First-principles data

## solid Fe(C18H26Si) (C18H26Si has SMILES CC1(C)C=C[C-]([Si](C)(C)[C-]2C=CC(C)(C)C=C2)C=C1), molecular solid, space group: P21/c, formula units per primitive cell: 4
rev-vdW-DF2 results
average Fe–C bond length: 2.069 Å
closest approach of hydrogen atoms in different molecules: 2.13 Å
closest intermolecular C···H contact: 2.75 Å
closest intermolecular Si···H contact: 3.35 Å

## solid Fe(C5H4F)2 (C5H4F has SMILES Fc1cc[cH-]c1), molecular solid, space group: P21/c, formula units per primitive cell: 4
rev-vdW-DF2 results
average Fe–C bond length: 2.035 Å
closest intermolecular C···H contact: 2.89 Å
closest intermolecular F···H contact: 2.58 Å
closest approach of carbon atoms in different molecules: 3.49 Å
closest intermolecular Fe···C contact: 4.21 Å

## solid Fe(C15H19)2 (C15H19 has SMILES CC(C)c1c[c-](C(C)C)c2ccccc12), molecular crystal, space group P21/c, 4 formula units per primitive cell
rev-vdW-DF2 results
average Fe–C bond length: 2.068 Å
closest approach of hydrogen atoms in different molecules: 1.90 Å
closest intermolecular C···H contact: 2.70 Å
closest approach of carbon atoms in different molecules: 3.62 Å

## solid Fe(C9H14P)(C5H5) (C9H14P has SMILES CC(C)(C)[PH+]=C1C=CC=C1), molecular solid, space group P212121, 4 formula units in the primitive cell
rev-vdW-DF2 results
average Fe–C bond length: 2.037 Å
closest intermolecular C···H contact: 2.65 Å
closest approach of hydrogen atoms in different molecules: 2.35 Å
closest approach of carbon atoms in different molecules: 3.57 Å
closest intermolecular Fe···C contact: 4.32 Å